{"compound": "Sr3Pd5Zn4", "space_group": "C2/m", "method": "DFT-r2SCAN", "formation energy per atom [eV/atom]": -0.59}
{"compound": "BeGe₂NiTi₂", "space_group": "P-4m2", "method": "r²SCAN+rVV10", "formation energy per atom [eV/atom]": -0.60}
{"compound": "AgI₂Tl", "space_group": "I4/mcm", "method": "HSE06+D3", "formation energy per atom [eV/atom]": -0.51}
{"compound": "F₂Sn", "space_group": "P4₁2₁2", "method": "DFT-HSE06", "formation energy per atom [eV/atom]": -2.29, "expt.": "F2Sn (monoclinic, C2/c): formation enthalpy -649 kJ/mol"}
{"compound": "half-Heusler RuSbV", "space_group": "F-43m", "method": "r²SCAN+rVV10", "formation energy per atom [eV/atom]": -0.31}
{"compound": "B₄C₃Ti₃V₂", "space_group": "P-3m1", "method": "DFT-PBE", "formation energy per atom [eV/atom]": -0.80}
{"compound": "TcGaSi", "space_group": "P4/nmm", "method": "DFT-r2SCAN", "formation energy per atom [eV/atom]": -0.50}
{"compound": "Cl₄O₄PbU₂", "space_group": "P2/m", "method": "r²SCAN+rVV10", "formation energy per atom [eV/atom]": -2.62}
{"compound": "CrGeS₃", "space_group": "R-3", "method": "DFT-PBE", "formation energy per atom [eV/atom]": -0.47}
{"compound": "CrF₅V", "space_group": "C2/c", "method": "DFT-PBE", "formation energy per atom [eV/atom]": -2.53}
{"compound": "MnO", "space_group": "P6₃/mmc", "method": "DFT-r2SCAN", "formation energy per atom [eV/atom]": -1.85, "expt.": "MnO (Fm-3m): formation enthalpy -2.08 eV/atom (298 K)"}
{"compound": "C₃CsFeN₃", "space_group": "R3m", "method": "DFT-PBEsol", "formation energy per atom [eV/atom]": -0.17}